monoclinic Ni8SbAs2 (C2/m); r²SCAN; field gradient Vzz (Sb) 13.6 ×10²¹ V/m²; field gradient's asymmetry (Sb) 0.40; quadrupole coupling size (Sb) 179 MHz; highest NQR line (Sb) 52.1 MHz; field gradient Vzz (As) -9.90 ×10²¹ V/m²; field gradient's asymmetry (As) 0.60
monoclinic RbPbNbSe4 (P21/m); r2SCAN+rVV10; field gradient Vzz (Nb) -3.00 ×10²¹ V/m²; field gradient's asymmetry (Nb) 0.62; quadrupole coupling size (Nb) 23.2 MHz; highest NQR line (Nb) 3.74 MHz